wurtzite AlN (space group P63mc), Pd on Al's site, charge 0, spin 3/2, about C3v symmetry, nucleus: Al with 4 N at 1.89 to 1.91 Å, 4.98 Å from the atom with the most spin by PBEsol on HSE06 geometries (remark: the isotropic part lacks core polarization) => isotropic component of the aluminum-27 hyperfine interaction 2.30 MHz, axial part b of the aluminum-27 hyperfine interaction (A∥ = A$_{iso}$ + 2b) 0.41 MHz
α-Al2O3 (space group R-3c), Pt on Al's site, charge -1, spin 1, about C3 symmetry, nucleus: Al with 6 O at 1.81 to 1.99 Å, 3.59 Å from the atom with the most spin, mean of 3 alike by PBEsol on HSE06 geometries (remark: the isotropic part lacks core polarization) => isotropic component of the aluminum-27 hyperfine interaction 2.50 MHz, axial part b of the aluminum-27 hyperfine interaction (A∥ = A$_{iso}$ + 2b) 0.52 MHz